DFT results

thermal ALD of PtSi on Si-terminated PtSi(011) (axes b < a < c) from Pt(CH3)2(cod), then SiH3N(CH3)2, doses: 10 Pa for 2 s then 100 Pa for 10 s, with 5 s purges, cod: 1,5-cyclooctadiene
functional: a mean-field microkinetic model on r2SCAN+rVV10//rev-vdW-DF2 (worse than guessing on published processes)
remark: this model missed its lab check; growth from the precursor alone may be false; the model has no sink for the precursor's carbon, so any that stays limits growth; saturation is unsure, as dense layers rebuild the surface; no growth of PtSi, with solid SiC favoured; that may be false, as this functional puts deposition too far uphill; not yet steady
net Pt GPC at 100 °C: 0.00 atoms/nm²
net Si GPC at 100 °C: 0.00 atoms/nm²
net Pt GPC at 200 °C: 0.0081 atoms/nm²
net Si GPC at 200 °C: 0.0081 atoms/nm²